{"formula": "clean (100) surface of copper", "case": "O atom (bonded to 4 Cu of the surface) of adsorbed atomic O, at a coverage of 0.99/nm²", "xc": "r2SCAN ΔSCF on r2SCAN+rVV10 geometries", "O 1s core-level binding energy relative to E_F (calibrated against one experimental peak) [eV]": 529.26}
{"formula": "HfO2:Tm (Pca2₁, 6.25% cation-site substitution, 1.56% of O sites vacant for charge balance)", "case": "cell and ions relaxed to zero stress, single Hf30Tm2O63 SQS cell", "xc": "HSE06 on r2SCAN+rVV10 geometries", "remark": "not checked against measurements; 4f levels left out", "theoretical band gap (counting any defect levels) [eV]": 4.94}